Computed values

Crystal, Theory, Remark, Result
AgTaO3/AgNbO3 on AgNbO3(001), a dielectric-dependent hybrid with spin–orbit coupling, this method failed a lab check: barrier for electrons, electron barrier from the first layer into the second -0.823 eV
"interface of GaAs1−xSbx (x = 0.5625) with InP, (110) orientation, at the in-plane lattice constant of InP", HSE06 with spin–orbit coupling, -, electron barrier from the first layer into the second -0.201 eV; hole barrier from the first layer into the second 0.890 eV; theoretical first layer's gap 0.695 eV; theoretical second layer's gap 1.384 eV
"interface of InxGa1−xAs (x = 0.5) with InP, (001) orientation, at the in-plane lattice constant of AlAs0.5625Sb0.4375", HSE06 with spin–orbit coupling, -, electron barrier from the first layer into the second 0.293 eV; hole barrier from the first layer into the second 0.438 eV; theoretical first layer's gap 0.654 eV; theoretical second layer's gap 1.385 eV
"interface of ZnSe with CdxMg1−xS (x = 0.1875), (110) orientation, at the in-plane lattice constant of GaAs", HSE06 with spin–orbit coupling, -, electron barrier from the first layer into the second 0.269 eV; hole barrier from the first layer into the second 1.313 eV; theoretical first layer's gap 2.318 eV; theoretical second layer's gap 3.900 eV